First-principles data

* F-covered amorphous Al2O3 (7.2 F atoms/nm²), ligand transfer F* + SiCl(CH3)3 → Cl* + SiF(CH3)3, which hands Cl to a top Al atom (originally bonded to 2 O and 2 F), 1.11 nm^2 surface supercell: HSE06-D3(BJ)//r2SCAN+rVV10 (remark: not checked against measurements; one patch of a glass that a learned potential made; the surface is metastable, as it has a lower form) relative energy of the most stable bound configuration found, referenced to the separated reactants -1.45 eV, reaction energy from the most stable bound state found to the separated products 1.28 eV
* reduced-density amorphous InGaZnO4 (ρ = 5.53 g cm⁻³), In atom (neighbours O at 2.10, 2.10, 2.19, 2.21, 2.22 and 2.35 Å; nearest metal In at 3.23 Å; 4.65 Å from the defect) at an O vacancy with one H 2.4 Å away (charge 0; as H on metal; the missing O was bonded to 2 In and 1 Zn; the metals nearest to the vacant site are In at 1.9 Å, In at 2.3 Å, Zn at 2.4 Å, In at 3.2 Å and Zn at 3.3 Å): LAK on r2SCAN geometries (remark: not checked against measurements; a learned potential made the glass; the isotropic part lacks core polarization; this form is never the stable one in HSE06) ¹¹⁵In isotropic hyperfine coupling constant 62.5 MHz, principal value of A(¹¹⁵In) with the smallest magnitude 61.2 MHz, principal hyperfine parameter Aii of ¹¹⁵In (second largest in magnitude) 62.0 MHz, ¹¹⁵In hyperfine coupling tensor principal component (largest in magnitude) 64.2 MHz
* MgO, Re_Mg, total magnetic moment 1 μB for q = +4 and 2 μB for q = +3: DD-r2SCAN (remark: an unsure charge correction) mass-weighted displacement ΔQ between charge states +4 and +3 1.07 amu^½ Å, ΔR_max between charge states +4 and +3 0.09 Å
* α-quartz SiO2 (P3221), Zr on Si's site next to interstitial Cu, charge 0, spin 1/2, about C1 symmetry, nucleus: Cu with 3 O at 2.13 to 2.44 Å and 1 Zr at 2.61 Å, part of the defect and with the most spin: r2SCAN on HSE06 geometries (remark: transition-metal guests' couplings missed their lab check; this charge is never the stable one; much of the isotropic part may be the PAW potential's error; the orbital term is left out, and may be large) A_iso(⁶³Cu) 4364 MHz
* SiH2I2 on the hydroxylated (111) surface of cubic bixbyite In2O3, 3.4 bridging OH nm⁻², coverage 0.56 per nm², reacted: split into SiH2 (on O) and 2 × I (on In), 2 I-Si bonds opened: HSE06-D3//r2SCAN+rVV10 (remark: not checked against measurements; other products may be lower) E_ads for reactive adsorption from the gas phase (negative if exothermic) -4.10 eV
* (100)-cut slab of B1-MgO (Fm-3m) with 7 cationic layers and vacuum on both sides, 3×3 cell, bare, 1 Zn_Mg per 79 Å² cell, dopants in the outermost cation layer: r2SCAN+rVV10 (remark: not checked against measurements) average change in bond vectors upon doping, cation layer 1 counted from the surface near the dopants 0.01 Å, average change in bond vectors upon doping, cation layer 2 counted from the surface near the dopants 0.01 Å, average change in bond vectors upon doping, cation layer 3 counted from the surface near the dopants 0.00 Å, average change in bond vectors upon doping, cation layer 4 counted from the surface near the dopants 0.00 Å, average change in bond vectors upon doping, cation layer 5 counted from the surface near the dopants 0.00 Å, average change in bond vectors upon doping, cation layer 6 counted from the surface near the dopants 0.00 Å
* clean Ir(111), ordered monolayer of the phosphonic acid C8H19O3P (R-PO(OH)2 → RPO3* + H2, R = octyl): optB88-vdW on rev-vdW-DF2 geometries (remark: not checked against measurements; a thicker slab probably binds a little more strongly; a small difference, which magnifies errors) differential reaction energy per molecule from 3.93 to 4.49 molecules/nm² (negative = favorable) -2.2 eV, differential reaction energy per molecule from 4.49 to 5.24 molecules/nm² (negative = favorable) -1.6 eV
* decomposition of surface-bound CH2OH to surface-bound CH2 and OH on aluminum-terminated NiAl(100): RPBE//rev-vdW-DF2 Ea from the adsorbed reactant 0.50 eV
* N2H4* → NH2NH* + H*, Ru(0001), 1.9 chd nm⁻² precoverage, 1.59 nm² cell, chd: 1,3-cyclohexadiene: RPBE//rev-vdW-DF2 (remark: any barrier to entering the layer is left out) energy of the activated complex relative to the reactant in the gas phase 0.58 eV
* h-BN, C_B-Mg_B, at the measured lattice, charge -1, spin 1/2, about C1 symmetry, nucleus: Mg with 4 N at 1.88 to 2.23 Å, part of the defect, 2.75 Å from the atom with the most spin: PBEsol on HSE06 geometries (remark: this charge is never the stable one) e²qQ/h for ²⁵Mg 9.09 MHz, ∫(ρ↑ − ρ↓) dV over the atom's Voronoi cell 0.024 electrons
* a-InGaZnO (In:Ga:Zn = 1:4:1), O atom (of a hydroxyl; neighbours Ga at 1.93 Å (which has 5 O), Zn at 1.99 Å (3 O), In at 2.45 Å (5 O); H at 0.999 Å; 1.0 Å from the defect) at interstitial H (charge -1; as a hydroxyl; nearest metals Ga at 2.4 Å, Zn at 2.5 Å, Ga at 2.8 Å, In at 2.8 Å and Zn at 3.0 Å): LAK ΔSCF on r2SCAN geometries (remark: a learned potential made the glass; metals trap two of the electrons, and in HSE06 such forms are almost never as stable as charge +1; without the cell's charged background, about 0.2 eV higher per unit of positive charge) core-electron binding energy shift ΔCEBE of O 1s from the O mean in the defect-free film 0.69 eV
* clean Al(111), ordered monolayer of the carboxylic acid C7H5F9O2 (R-COOH → RCOO* + ½ H2, R = 1H,1H,2H,2H-perfluorohexyl), surface density 2.42 molecules per nm², 1 in each cell: BEEF-vdW on rev-vdW-DF2 geometries (remark: not checked against measurements; a thicker slab binds a little more weakly) reaction energy per molecule relative to the uncoated surface and gas-phase molecules (negative = favorable) -2.15 eV
* a-InGaZnO (In:Ga:Zn = 3:2:1), In atom (bonded to 6 O; 3.83 Å from the defect) at interstitial H (charge -1; as H on metal; nearest metals Ga at 1.5 Å, In at 2.3 Å, Ga at 3.4 Å, Ga at 3.7 Å and Zn at 3.8 Å): r²SCAN (remark: not checked against measurements; a learned potential made the glass; usually not the lowest form at this charge; includes a lasting rearrangement of the glass; without the cell's charged background, about 0.2 eV higher per unit of positive charge; with the core hole its sign may differ) In 1s binding energy shift in the initial-state approximation, relative to the In mean in the pristine film -0.09 eV, In 1s binding energy shift in the initial-state approximation, relative to the same atom without the defect -0.49 eV
* antiferrodistortive O3SrTi, Sc_Ti, charge -1, atom: O with 1 Ti at 1.88 Å, 1 Sc at 2.04 Å and 4 Sr at 2.66 to 2.88 Å, 2.0 Å from the defect: HSE06 ΔSCF on r2SCAN geometries (remark: such values missed their lab check) O 1s core-level shift relative to the same site in the perfect crystal -0.12 eV, ΔEB(O 1s) relative to the perfect-crystal O site average -0.11 eV
* a-InGaZnO (In:Ga:Zn = 2:1:3), O atom (bonded to 1 In and 2 Zn; 2.98 Å from the defect) at an O vacancy holding one H (charge -1; as H on metal; the missing O was bonded to 1 In and 3 Zn; nearest metals Zn at 2.0 Å, Zn at 2.2 Å, In at 2.2 Å, Zn at 2.4 Å and Zn at 3.2 Å): r²SCAN (remark: not checked against measurements; a learned potential made the glass; it may ionize in a larger cell; metals trap two of the electrons, and in HSE06 such forms are almost never as stable as charge +1; without the cell's charged background, about 0.2 eV higher per unit of positive charge; with the core hole its sign may differ) O 1s binding energy shift in the initial-state approximation, relative to the O mean in the pristine film 0.01 eV, O 1s binding energy shift in the initial-state approximation, relative to the same atom without the defect 0.25 eV
* subsurface interstitial Cl under the Ta(110) surface, 1.6 Cl atoms/nm², most stable site 2.15 to 4.3 Å deep: RPBE on rescaled rev-vdW-DF2 geometries (remark: the same calculation in rev-vdW-DF2 missed its lab check on pure metals) absorption energy E_abs of Cl referenced to HCl(g) − 1/2 H2(g) (negative when exothermic) 3.21 eV, energy relative to adsorbed Cl 5.24 eV
* antimonselite (Sb2Se3), Li_Sb, 4c site, 6-fold coordinated by selenium, average site–Se distance 2.95 Å: DD-RSH-CAM shortest Li–Se bond length, q = 0 2.59 Å, Li off-site displacement, q = 0 0.44 Å, shortest Li–Se bond length, q = -2 2.60 Å, Li off-site displacement, q = -2 0.55 Å
* Si(100)-(2×1) with coadsorbed OH and H (one pair per dimer, all OH along one edge of the dimer row), band of the Si-O stretch of OH bonded to Si (2 modes per cell) at the reacting site before the step O-H* + O-MoO2Cl* → (O)2MoO2* + HCl (earlier: MoO2Cl2 binds at O-H and loses Cl as HCl), supercell cross-section 1.2 nm²: GGA-PBEsol (remark: not checked against measurements; another conformer than in r2SCAN+rVV10; rough, from few k-points) sum of the two in-plane components of the infrared intensity per cell 110 km/mol
* C on Si's site near the interface of SiO2 on the polar faces of 4H-SiC (model 3), 6.4 Å into the 4H-SiC from interface 2, the C face, (000-1), of 4H-SiC against SiO2, at a site bonded to 4 C, Fermi level at the VBM of 4H-SiC, against graphite and Si: HSE (remark: one site in one model; not checked against measurements) formation energy of the defect with charge q = 0 3.97 eV
* monoclinic HfO2 (P21/c), Ba on Hf's site next to Ba on Hf's site, charge -1, spin 1/2, about C1 symmetry, nucleus: Ba with 9 O at 2.35 to 3.32 Å, part of the defect, 2.57 Å from the atom with the most spin: r2SCAN on HSE06 geometries (remark: this charge is never the stable one; the isotropic part lacks core polarization) isotropic ¹³⁷Ba hyperfine coupling a -9.12 MHz, anisotropic ¹³⁷Ba hyperfine parameter b (A∥ = a + 2b) 0.24 MHz
* GaN, Rh_Ga, charge 0, spin 1, about C3v symmetry, nucleus: Ga with 4 N at 1.94 to 1.96 Å, 3.22 Å from the atom with the most spin, mean of 3 alike: r2SCAN on HSE06 geometries (remark: the sign means little, as η is near 1) CQ(⁶⁹Ga) 6.36 MHz
* a-InGaZnO (In:Ga:Zn = 4:1:1), O atom (bonded to 1 In and 2 Ga; 2.60 Å from the defect) at interstitial H (charge +1; as a hydroxyl; nearest metals Ga at 2.7 Å, Ga at 2.7 Å, In at 2.8 Å, In at 2.8 Å and In at 3.0 Å): HSE06 on r2SCAN geometries (remark: such values missed their lab check; a learned potential made the glass) ¹⁷O quadrupole coupling C_Q (eQV_zz/h) 5.92 MHz
* freestanding (101)-oriented Hf0.5Zr0.5O2 thin film 8 cation layers thick, cut from the ferroelectric orthorhombic Pca2_1 phase, c-axis polar, Hf and Zr planes alternating, in-plane biaxial strain of +1.5%, 1 × (OH⁻ on +P, H⁺ on −P) per 38 Å² cell: HSE06 on r2SCAN+rVV10 geometries (remark: not checked against measurements; the bare film is only metastable) formation energy per pair of surface charges from the clean film and H2O (negative when energetically favoured) -2.501 eV
* reaction Co(acac)2* → Co(acac)* + acac* on Si-terminated CoSi2(111) precovered with 6.1 Co per nm², 1.49 nm² cell, acac: acetylacetonate: optB88-vdW//rev-vdW-DF2 (remark: the same calculation in rev-vdW-DF2 missed its lab check on clean surfaces' barriers; the barrier may be too high, as the path starts above the reactants' lowest state) Ea from the adsorbed reactant 0.89 eV, energy of the activated complex relative to the reactant in the gas phase -2.42 eV, TS energy shift, covered minus clean surface, gas-referenced -1.08 eV
* Al(CH3CH(CH2)CH3)2Cp adsorbed on Al/Cu-terminated η2-CuAl(001) (axes b < c < a): rev-vdW-DF2 (remark: an adsorbate's ring lies on the surface, and has nearly left its metal) ΔE_ZPE upon adsorption -0.07 eV, net QTAIM charge on the adsorbate -1.55 e, work function shift on adsorption at 1 adsorbate per 1.48 nm² -0.26 eV, highest harmonic vibrational frequency of the adsorbate 3075 cm^-1
* borosilicate glass with four B to 15 Si (modelled as Si30B8O72), reaction Si-O + H2 → Si-H + H-O of one molecule with one Si-O bond, at one 1.62 Å bond picked as typical, with the attacked Si bonded to 4 O, and the leaving O to 2 Si at an angle of 136° to the bond, at the transition state: r2SCAN+rVV10 (remark: the glass is a bond-switching model) q_Bader(attacked Si) 3.23 e, Bader charge on the leaving O atom -1.55 e, Bader charge q of the attacking H from the incoming molecule -0.61 e, Bader charge of the transferred hydrogen 0.60 e
* cubic Al2Au (Fm-3m), vacancy-mediated Zn diffusion, on the Al sublattice, in a pair with one Al vacancy: r²SCAN (remark: not checked against measurements) Eb(solute–vacancy), with Eb > 0 for attraction 0.05 eV
* AlN(10-10), with one NH2 on each top Al and one H on each top N, reaction N-AlEt2* + NH2 → N-AlEt(CH2CH2)* + NH3 (hydrogen abstraction by a radical; following N-H* + AlEt3 → N-AlEt2* + C2H6; the grafted Al is bonded to one N and one NH2 of the surface), 0.93 nm² cell: transition-state theory on HSE06-D3(BJ)//r2SCAN+rVV10 (remark: not checked against measurements) log10 of the rate constant (s⁻¹) for reaction from the adsorbed state at 300 °C 10.8, log10 of the rate constant (s⁻¹) for reaction from the adsorbed state at 400 °C 11.2
* heavily Ti-doped α-Ga2O3 (R-3c), [Ti] = 6.5×10²⁰ cm⁻³ (1.56% of Ga sites), periodic charge-neutral dopants, lattice of the undoped crystal from r2SCAN, site point group 1, no spin-orbit coupling: r²SCAN (remark: not checked against measurements; another form is close in energy, and other methods may prefer it; dopant states pin the Fermi level, so the carrier count is an estimate) CB group velocity divided by that of the pristine host, corrected for supercell folding and taken at the level one electron per impurity atom would reach 0.98, unfolded conduction band (CB) weight at the Fermi level for an electron density equal to the dopant density 97 %, titanium admixture in the conduction band at the level reached if each dopant gave one electron 0.9 %, projection of the pristine host conduction band onto the atom the dopant replaces, at the Fermi energy assuming one electron per dopant 0.8 %
* β-Si3N4(0001) with 6.0 OH/nm² and 6.0 NH/nm², band of the rock of CH3 bonded to Si (mixed with the torsion of OH bonded to Si; the 3rd highest in wavenumber of 3 such; 3 modes per cell) at the reacting site after the step O-H* + SiMe3(NMe2) → O-SiMe3* + HNMe2, supercell cross-section 1.5 nm²: r2SCAN+rVV10 (remark: such values missed their lab check in r2SCAN+rVV10; the product may have lower forms; less sure, as it couples to atoms that were held) position of the band's lowest-lying mode in the harmonic approximation 665 cm^-1, harmonic wavenumber of the highest mode in the band 689 cm^-1
* HfSiO4 (I41/amd), Fe on Hf's site, charge -1, spin 5/2, about D2d symmetry, nucleus: Si with 4 O at 1.61 to 1.64 Å, 2.99 Å from the atom with the most spin, mean of 2 alike: r2SCAN on HSE06 geometries (remark: the isotropic part lacks core polarization) isotropic part of the ²⁹Si hyperfine tensor 1.43 MHz, ²⁹Si anisotropic hyperfine parameter b (with A∥ = a + 2b) -0.50 MHz
* clean Cu(111), one impact of a neutral 25 eV Ne atom, 0° incidence along the surface normal, b = 0.71 Å and b = 1.90 Å for two top-layer Cu atoms, Ts = 0 K: r2SCAN molecular dynamics (remark: the pseudopotentials make the closest collision's repulsion too low; one trajectory, not a mean) Ne projectile depth at deepest penetration (from the topmost host atom, positive downward) -0.65 Å, closest approach d_min of the incident particle to any Cu atom 1.23 Å, maximum recoil energy Er,max of Cu slab atoms 9.31 eV